Simulation summary

* NiSi₂(111)/α-quartz SiO₂(0001) coincidence interface with Si and O terminations respectively, Ni on a Si site, most stable site, one antisite atom per 0.88 nm², matched at 7:4 surface cells, rotated by 19.1°, SiO₂ strained by 2.4% and 2.4%: r2SCAN (remark: an idealized interface, with no sites tried inside the SiO2; the partner has distorted) shortest Ni-Si distance from the antisite atom 2.36 Å, shortest Ni-Ni distance from the antisite atom 2.47 Å, Bader charge of the Ni antisite atom -0.16 e, Voronoi volume of the Ni antisite atom 12.6 Å³